| formula | method | remark | added surface stress [N/m] |
|---|---|---|---|
| silicon (111) surface strained by +2% with fluorine on two thirds of its sites and CN on the rest | DFT-PBEsol | counted from the hydrogen-terminated face | -0.334 |
| 1:1:1 Cl/F/H-terminated diamond (111) surface (ε = +1%) | DFT-PBEsol | counted from the hydrogen-terminated face | -3.28 |
| ⅔ H + ⅓ Br on Si(111) at +2% strain | DFT-PBEsol | counted from the hydrogen-terminated face | 0.0693 |
| (2/3 CN + 1/3 Sb)/3C-SiC(111) (Si face, ε = −2.5%) | VASP (PBE) | counted from the hydrogen-terminated face | -6.05 |
| Ge(111) terminated with 2/3 As and 1/3 P under −0.5% strain | Our DFT code (LDA) | counted from the hydrogen-terminated face | 2.86 |
| ⅔ CN + ⅓ As on the Si face of 3C-SiC(111) | VASP (PBE) | counted from the hydrogen-terminated face | -1.96 |
| Br adsorbed on the Si-terminated 3C-SiC(111) surface strained by −2% | Our DFT code (LDA) | counted from the hydrogen-terminated face | -10.7 |